gas-phase reaction Ta(NEt)(NEt2)3 → Ta(NEt)(NEt2)2 + NEt2 / ωB97M(2)//PBE0-D3(BJ) (remark: not checked against measurements) / reaction enthalpy for bond cleavage at 298 K: 390.4 kJ/mol
the gas-phase reaction Si(vinyl)Cl3 → SiCl3 + vinyl / r2SCAN-D4//PBE0-D3(BJ) (remark: not checked against measurements) / reaction enthalpy for bond cleavage at 298 K: 384.9 kJ/mol
gas-phase reaction NbEt5 → NbEt4 + Et / ωB97M-V//PBE0-D3(BJ) (remark: not checked against measurements) / reaction enthalpy for bond cleavage at 298 K: 179.9 kJ/mol / reaction Gibbs energy, ΔrG, at T = 298 K and p = 1 bar: 107 kJ/mol / reaction Gibbs energy, ΔrG, at T = 500 K and p = 1 bar: 61 kJ/mol / reaction Gibbs energy, ΔrG, at T = 700 K and p = 1 bar: 17 kJ/mol
gas-phase reaction SiF3I → SiF3 + I / r2SCAN-D4//PBE0-D3(BJ) / reaction enthalpy for bond cleavage at 298 K: 316.5 kJ/mol
the gas-phase reaction SiHMe(OEt)2 → SiMe(OEt)2 + H / CCSD(T)//PBE0-D3(BJ) / reaction enthalpy for bond cleavage at 298 K: 402.2 kJ/mol
the gas-phase reaction PH2(NMe2) → PH2 + NMe2 / ωB97M(2)//PBE0-D3(BJ) (remark: not checked against measurements) / reaction enthalpy for bond cleavage at 298 K: 284.8 kJ/mol
gas-phase reaction PtI2 → PtI + I / PBE0-D3(BJ) (remark: not checked against measurements; spin-orbit coupling is treated only roughly) / reaction enthalpy for bond cleavage at 298 K: 245.4 kJ/mol / ΔS(298 K, 1 bar) for the reaction: 137 J/(mol K)
gas-phase reaction TiI(OMe)3 → TiI(OMe)2 + OMe / CCSD(T)//PBE0-D3(BJ) (remark: not checked against measurements) / reaction enthalpy for bond cleavage at 298 K: 403.8 kJ/mol
the gas-phase reaction Zn(nPr)Cl → ZnCl + nPr / CCSD(T)//PBE0-D3(BJ) (remark: the same calculation in ωB97M-V missed its lab check) / reaction enthalpy for bond cleavage at 298 K: 312.4 kJ/mol
gas-phase reaction BMe2(vinyl) → BMe2 + vinyl / ωB97M(2)//PBE0-D3(BJ) (remark: not checked against measurements) / reaction enthalpy for bond cleavage at 298 K: 482.7 kJ/mol
gas-phase reaction Ti(MeCp)(OtBu)3 → Ti(MeCp)(OtBu)2 + OtBu / ωB97M(2)//PBE0-D3(BJ) (remark: not checked against measurements) / reaction enthalpy for bond cleavage at 298 K: 372.6 kJ/mol
gas-phase reaction IrI3 → IrI2 + I / ωB97M-V//PBE0-D3(BJ) (remark: not checked against measurements; a ground state's spin is unsure; spin-orbit coupling is treated only roughly) / reaction enthalpy for bond cleavage at 298 K: 133.3 kJ/mol / reaction Gibbs energy, ΔrG, at T = 298 K and p = 1 bar: 102 kJ/mol / reaction Gibbs energy, ΔrG, at T = 500 K and p = 1 bar: 80 kJ/mol / reaction Gibbs energy, ΔrG, at T = 700 K and p = 1 bar: 58 kJ/mol
the gas-phase reaction Os(CO)5 → Os(CO)4 + CO / PBE0-D3(BJ) (remark: this method missed its lab check) / reaction enthalpy for bond cleavage at 298 K: 194.2 kJ/mol / ΔS(298 K, 1 bar) for the reaction: 158 J/(mol K)
the gas-phase reaction GaI3 → GaI2 + I / ωB97M-V//PBE0-D3(BJ) (remark: not checked against measurements) / reaction enthalpy for bond cleavage at 298 K: 253.1 kJ/mol / reaction Gibbs energy, ΔrG, at T = 298 K and p = 1 bar: 210 kJ/mol / reaction Gibbs energy, ΔrG, at T = 500 K and p = 1 bar: 180 kJ/mol / reaction Gibbs energy, ΔrG, at T = 700 K and p = 1 bar: 149 kJ/mol
gas-phase reaction BiMe2(OtBu) → BiMe2 + OtBu / CCSD(T)//PBE0-D3(BJ) (remark: not checked against measurements) / reaction enthalpy for bond cleavage at 298 K: 266.1 kJ/mol
the gas-phase reaction Sc(OAc)3 → Sc(OAc)2 + OAc / ωB97M-V//PBE0-D3(BJ) (remark: not checked against measurements) / reaction enthalpy for bond cleavage at 298 K: 561.9 kJ/mol / reaction Gibbs energy, ΔrG, at T = 298 K and p = 1 bar: 502 kJ/mol / reaction Gibbs energy, ΔrG, at T = 500 K and p = 1 bar: 460 kJ/mol / reaction Gibbs energy, ΔrG, at T = 700 K and p = 1 bar: 418 kJ/mol
the gas-phase reaction SnCl3(NHEt) → SnCl3 + NHEt / PBE0-D3(BJ) (remark: not checked against measurements) / reaction enthalpy for bond cleavage at 298 K: 257.0 kJ/mol / ΔS(298 K, 1 bar) for the reaction: 180 J/(mol K)
gas-phase reaction Fe(C4H6)(CO)3 → Fe(CO)3 + butadiene, C4H6: butadiene / ωB97M(2)//PBE0-D3(BJ) (remark: not checked against measurements; far from the other functionals) / reaction enthalpy for bond cleavage at 298 K: 403.7 kJ/mol
gas-phase reaction GaCl2(NMe2) → GaCl2 + NMe2 / CCSD(T)//PBE0-D3(BJ) (remark: not checked against measurements) / reaction enthalpy for bond cleavage at 298 K: 324.1 kJ/mol
gas-phase reaction ZrCl3(OCH2CF3) → ZrCl3 + OCH2CF3 / CCSD(T)//PBE0-D3(BJ) (remark: not checked against measurements) / reaction enthalpy for bond cleavage at 298 K: 491.5 kJ/mol
gas-phase reaction Mo(O)Et4 → Mo(O)Et3 + Et / r2SCAN-D4//PBE0-D3(BJ) / reaction enthalpy for bond cleavage at 298 K: 130.4 kJ/mol
gas-phase reaction Mo(iBu)Cl5 → MoCl5 + iBu / r2SCAN-D4//PBE0-D3(BJ) / reaction enthalpy for bond cleavage at 298 K: 57.0 kJ/mol
the gas-phase reaction Si(NC4H8)(OMe)3 → Si(OMe)3 + NC4H8, NC4H8: pyrrolidino / ωB97M(2)//PBE0-D3(BJ) (remark: not checked against measurements) / reaction enthalpy for bond cleavage at 298 K: 429.0 kJ/mol
gas-phase reaction Co(OAc)2 → Co(OAc) + OAc / r2SCAN-D4//PBE0-D3(BJ) (remark: not checked against measurements) / reaction enthalpy for bond cleavage at 298 K: 447.9 kJ/mol
the gas-phase reaction CoI(CO)4 → CoI(CO)3 + CO / PBE0-D3(BJ) (remark: this method missed its lab check; a ground state's spin is unsure) / reaction enthalpy for bond cleavage at 298 K: 45.1 kJ/mol / ΔS(298 K, 1 bar) for the reaction: 181 J/(mol K)
the gas-phase reaction SnCl3I → SnCl2I + Cl / ωB97M(2)//PBE0-D3(BJ) / reaction enthalpy for bond cleavage at 298 K: 346.2 kJ/mol
gas-phase reaction HfH → Hf + H / PBE0-D3(BJ) (remark: not checked against measurements; spin-orbit coupling is treated only roughly) / reaction enthalpy for bond cleavage at 298 K: 237.2 kJ/mol / ΔS(298 K, 1 bar) for the reaction: 83 J/(mol K)
gas-phase reaction ReMe(CO)5 → Re(CO)5 + Me / r2SCAN-D4//PBE0-D3(BJ) / reaction enthalpy for bond cleavage at 298 K: 206.6 kJ/mol
the gas-phase reaction ZnH(NiPr2) → ZnH + NiPr2 / PBE0-D3(BJ) (remark: not checked against measurements) / reaction enthalpy for bond cleavage at 298 K: 286.8 kJ/mol / ΔS(298 K, 1 bar) for the reaction: 163 J/(mol K)
gas-phase reaction SnH2(NHMe2) → SnH2 + HNMe2 / ωB97M(2)//PBE0-D3(BJ) (remark: not checked against measurements) / reaction enthalpy for bond cleavage at 298 K: 107.4 kJ/mol
gas-phase reaction WOCl4(OH2) → WOCl4 + H2O / ωB97M-V//PBE0-D3(BJ) (remark: this method missed its lab check) / reaction enthalpy for bond cleavage at 298 K: 60.6 kJ/mol / reaction Gibbs energy, ΔrG, at T = 298 K and p = 1 bar: 23 kJ/mol / reaction Gibbs energy, ΔrG, at T = 500 K and p = 1 bar: -3 kJ/mol / reaction Gibbs energy, ΔrG, at T = 700 K and p = 1 bar: -28 kJ/mol
gas-phase reaction Ga(allyl) → Ga + allyl / CCSD(T)//PBE0-D3(BJ) (remark: not checked against measurements; the program warned about an electronic state) / reaction enthalpy for bond cleavage at 298 K: 223.2 kJ/mol